First-principles data

[scalar-relativistic MP2] an isolated pair of neutral Ca and Y atoms, lowest electronic state found, relative to the separate atoms (remark: not checked against measurements): two-body interaction energy at 0.9 Å separation = 208.4 eV, two-body interaction energy at 1 Å separation = 137.3 eV, two-body interaction energy at 1.1 Å separation = 92.96 eV, two-body interaction energy at 1.2 Å separation = 63.80 eV, two-body interaction energy at 1.3 Å separation = 44.16 eV, two-body interaction energy at 1.4 Å separation = 30.79 eV
[scalar-relativistic MP2] isolated neutral Br–Hf atom pair, lowest-energy electronic solution found, vs. two non-interacting atoms (remark: not checked against measurements; lacks spin-orbit coupling, which matters here): two-body interaction energy at 1.1 Å separation = 129.7 eV, two-body interaction energy at 1.2 Å separation = 84.55 eV, two-body interaction energy at 1.3 Å separation = 55.40 eV, two-body interaction energy at 1.4 Å separation = 35.33 eV, two-body interaction energy at 1.5 Å separation = 21.90 eV, two-body interaction energy at 1.6 Å separation = 12.84 eV
[scalar-relativistic ωB97M-V] isolated neutral V–Lu atom pair, lowest-energy electronic solution found, vs. two non-interacting atoms (remark: not checked against measurements): two-body interaction energy at 0.7 Å separation = 620.1 eV, two-body interaction energy at 0.8 Å separation = 355.6 eV, two-body interaction energy at 0.9 Å separation = 207.1 eV, two-body interaction energy at 1 Å separation = 124.4 eV, two-body interaction energy at 1.1 Å separation = 76.86 eV, two-body interaction energy at 1.2 Å separation = 48.11 eV
[scalar-relativistic Hartree-Fock] an isolated pair of neutral Ca and Sc atoms, lowest electronic state found, relative to the separate atoms (remark: not checked against measurements): two-body interaction energy at 1.1 Å separation = 64.97 eV, two-body interaction energy at 1.2 Å separation = 46.26 eV, two-body interaction energy at 1.3 Å separation = 33.45 eV, two-body interaction energy at 1.4 Å separation = 24.11 eV, two-body interaction energy at 1.5 Å separation = 17.50 eV, two-body interaction energy at 1.6 Å separation = 12.87 eV
[scalar-relativistic Hartree-Fock] isolated neutral Fe–Ta atom pair, lowest-energy electronic solution found, vs. two non-interacting atoms (remark: not checked against measurements): two-body interaction energy at 0.7 Å separation = 679.5 eV, two-body interaction energy at 0.8 Å separation = 376.5 eV, two-body interaction energy at 0.9 Å separation = 215.7 eV
[scalar-relativistic ωB97M-V] isolated neutral B–Ta atom pair, lowest-energy electronic solution found, vs. two non-interacting atoms (remark: not checked against measurements; lacks spin-orbit coupling, which matters here): two-body interaction energy at 0.7 Å separation = 186.5 eV, two-body interaction energy at 0.8 Å separation = 110.0 eV, two-body interaction energy at 0.9 Å separation = 65.21 eV, two-body interaction energy at 1 Å separation = 39.00 eV, two-body interaction energy at 1.1 Å separation = 23.32 eV, two-body interaction energy at 1.2 Å separation = 13.63 eV
[scalar-relativistic ωB97M-V] isolated neutral Si–Hf atom pair, lowest-energy electronic solution found, vs. two non-interacting atoms (remark: not checked against measurements; lacks spin-orbit coupling, which matters here): two-body interaction energy at 0.9 Å separation = 184.2 eV, two-body interaction energy at 1 Å separation = 118.1 eV, two-body interaction energy at 1.1 Å separation = 75.68 eV, two-body interaction energy at 1.2 Å separation = 48.34 eV, two-body interaction energy at 1.3 Å separation = 30.77 eV, two-body interaction energy at 1.4 Å separation = 19.44 eV
[scalar-relativistic ωB97M-V] isolated neutral N–Tc atom pair, lowest-energy electronic solution found, vs. two non-interacting atoms (remark: not checked against measurements): two-body interaction energy at 0.45 Å separation = 832.7 eV, two-body interaction energy at 0.5 Å separation = 617.9 eV, two-body interaction energy at 0.6 Å separation = 349.5 eV, two-body interaction energy at 0.7 Å separation = 194.8 eV, two-body interaction energy at 0.8 Å separation = 105.7 eV, two-body interaction energy at 0.9 Å separation = 56.23 eV
[scalar-relativistic MP2] isolated neutral Ba–Os atom pair, lowest-energy electronic solution found, vs. two non-interacting atoms (remark: not checked against measurements; less sure, as one determinant describes the pair poorly): two-body interaction energy at 1 Å separation = 329.1 eV
[scalar-relativistic MP2] isolated neutral Ge–Nb atom pair, lowest-energy electronic solution found, vs. two non-interacting atoms (remark: not checked against measurements): two-body interaction energy at 1.5 Å separation = 15.08 eV, two-body interaction energy at 1.6 Å separation = 8.792 eV, two-body interaction energy at 1.8 Å separation = 1.550 eV, two-body interaction energy at 2 Å separation = -1.820 eV, two-body interaction energy at 2.2 Å separation = -2.149 eV
[scalar-relativistic ωB97M-V] isolated neutral F–K atom pair, lowest-energy electronic solution found, vs. two non-interacting atoms (remark: not checked against measurements): two-body interaction energy at 0.125 Å separation = 8774.1 eV, two-body interaction energy at 0.15 Å separation = 6460.2 eV, two-body interaction energy at 0.2 Å separation = 3790.4 eV, two-body interaction energy at 0.25 Å separation = 2378.5 eV, two-body interaction energy at 0.3 Å separation = 1581.4 eV, two-body interaction energy at 0.35 Å separation = 1108.7 eV
[scalar-relativistic MP2] an isolated pair of neutral Cd and Sb atoms, lowest electronic state found, relative to the separate atoms (remark: not checked against measurements): two-body interaction energy at 0.9 Å separation = 441.9 eV, two-body interaction energy at 1 Å separation = 284.6 eV, two-body interaction energy at 1.1 Å separation = 182.6 eV, two-body interaction energy at 1.2 Å separation = 117.2 eV, two-body interaction energy at 1.3 Å separation = 75.46 eV, two-body interaction energy at 1.4 Å separation = 48.92 eV
[scalar-relativistic r²SCAN] isolated neutral Ar–Tc atom pair, lowest-energy electronic solution found, vs. two non-interacting atoms (remark: not checked against measurements; r2SCAN's free Tc atom has a configuration that isn't the lowest in CCSD(T)): two-body interaction energy at 0.9 Å separation = 187.7 eV, two-body interaction energy at 1 Å separation = 118.4 eV, two-body interaction energy at 1.1 Å separation = 76.95 eV, two-body interaction energy at 1.2 Å separation = 51.50 eV, two-body interaction energy at 1.3 Å separation = 34.43 eV, two-body interaction energy at 1.4 Å separation = 23.22 eV
[scalar-relativistic MP2] an isolated pair of neutral Cr and In atoms, lowest electronic state found, relative to the separate atoms (remark: not checked against measurements): two-body interaction energy at 1.5 Å separation = 20.62 eV, two-body interaction energy at 1.6 Å separation = 13.77 eV, two-body interaction energy at 1.8 Å separation = 5.876 eV, two-body interaction energy at 2 Å separation = 2.142 eV, two-body interaction energy at 2.2 Å separation = 0.294 eV, two-body interaction energy at 2.4 Å separation = -0.353 eV
[scalar-relativistic CCSD(T)] an isolated pair of neutral C and Br atoms, lowest electronic state found, relative to the separate atoms (remark: not checked against measurements): two-body interaction energy at 1.5 Å separation = -1.564 eV, two-body interaction energy at 1.6 Å separation = -2.706 eV
[scalar-relativistic MP2] an isolated pair of neutral K and Ir atoms, lowest electronic state found, relative to the separate atoms (remark: not checked against measurements): two-body interaction energy at 0.4 Å separation = 3881.2 eV, two-body interaction energy at 0.45 Å separation = 2730.6 eV, two-body interaction energy at 0.5 Å separation = 1968.3 eV, two-body interaction energy at 0.6 Å separation = 1093.7 eV, two-body interaction energy at 0.7 Å separation = 639.4 eV, two-body interaction energy at 0.8 Å separation = 376.8 eV